DFT results

With HSE06 ΔSCF on r²SCAN+rVV10 geometries, we obtain for a surface Hf atom (bonded to 6 O, and to Cl of the adsorbate; 3.1 Å below the adsorbate-free surface's top heavy atom) beside intact adsorbed GeCl4 on amorphous HfO2 with 6.7 OH per nm² (coverage 0.84 per nm²) (remark: its lab check passed, but had no case like this; one small patch, and a learned potential made the glass; at best metastable, as a reacted form is lower; less sure for a transition metal in a compound) a binding energy offset of the hafnium 4f7/2 photoemission peak from the substrate's own peak of 0.59 eV.